Calculated properties

formula & system & functional & remark & Hf 4f7/2 core-electron binding energy (CEBE) relative to vacuum after calibration to a single measured line [eV] \\
\hline
a-HfO2 (6.7 F/nm²) & surface Hf atom (bonded to 6 O and F; 3.5 Å below the surface's top heavy atom; one of 2 alike) & PBEsol ΔSCF on r²SCAN+rVV10 geometries & its lab check passed, but had no case like this; one small patch, and a learned potential made the glass; the surface is metastable, as it has a lower form; its calibration, in a metal, may not carry over; less sure for a transition metal in a compound & 21.98 \\